{"compound": "La3Au3As4", "space_group": "P-3m1", "method": "r2SCAN+rVV10", "formation energy from the elements [eV/atom]": -1.06}
{"compound": "Na4FeO2F3", "space_group": "R-3m", "method": "r2SCAN+U", "formation energy from the elements [eV/atom]": -2.48}
{"compound": "LiClO4", "space_group": "I-4", "method": "HSE06", "formation energy from the elements [eV/atom]": -0.57, "experiment": "LiClO4 (Pnma): formation enthalpy -380.74 kJ/mol (298.15 K)"}
{"compound": "ScRhGe", "space_group": "Pnma", "method": "r²SCAN", "formation energy from the elements [eV/atom]": -1.05}